DFT results

Task: estimate the MACE-MPA-0 (machine-learned potential) result for monoclinic HfTiFe3Sb2 (Cm) (Cm ordering).
Answer: total energy with respect to the R3m-ordered phase 18.65 meV/atom

Task: estimate the DFT-HSE06 result for monoclinic K3TaSeTe3 (Cm) (Cm ordered phase, 50% dissimilar pairs).
Answer: total energy with respect to the R3m-ordered phase -0.232 meV/atom